LaPdPtGa in P-6m2 by r2SCAN meta-GGA → modulus of elasticity in shear 34.2 GPa, Young's modulus E 92.5 GPa, Poisson ratio 0.35, density 10.3 g/cm3, bulk modulus of elasticity 100 GPa, universal anisotropy 0.18
ZnCoP2O7 in P-1 by r2SCAN+U → modulus of elasticity in shear 52.7 GPa, Young's modulus E 130 GPa, Poisson ratio 0.23, density 4.16 g/cm3, bulk modulus of elasticity 67.3 GPa, universal anisotropy 1.3
CoIr6Zn in C2/m by r2SCAN meta-GGA → modulus of elasticity in shear 159 GPa, Young's modulus E 408 GPa, Poisson ratio 0.28, density 19.3 g/cm3, bulk modulus of elasticity 311 GPa, universal anisotropy 0.30
Tb3AlC in Pm-3m by r2SCAN meta-GGA → modulus of elasticity in shear 65.3 GPa, Young's modulus E 154 GPa, Poisson ratio 0.18, density 7.26 g/cm3, bulk modulus of elasticity 81.3 GPa, universal anisotropy 0.03